Computed values

Zn4OTe3 [P-43m], biaxial ε_∥ = +3%, (001) plane
functional: optB88-vdW
calculated band gap: 0.00 eV

GaAl2In2BAs6 [Cm]
functional: GW (G0W0 from HSE06)
calculated band gap: 1.10 eV

α-PbO [P4/nmm], -0.8% uniaxial strain along [100]
functional: HSE06
calculated band gap: 1.91 eV
experiment: unstrained PbO (litharge (α, tetragonal), P4/nmm): band gap = 1.9 eV

tantalum disulfide [R-3m], biaxial ε_∥ = -0.8%, (0001) plane
functional: OFR2
calculated band gap: 0.00 eV

Pd3S [Cmcm]
functional: HSE06
calculated band gap: 0.00 eV

tin disulfide [Fd-3m], under +3.6% shear between [001] and [110]
functional: PBEsol
calculated band gap: 0.95 eV
experiment: SnS2 (P-3m1): band gap = 2.22 eV (single crystal, n-type, grown by chlorine vapor transport)

HfTi2NbN4 [Pmm2], constrained to the HfZr2NbN4 lattice
functional: PBEsol
calculated band gap: 0.00 eV

ordered HgTe0.75S0.25 [P-43m]
functional: r²SCAN
calculated band gap: 0.00 eV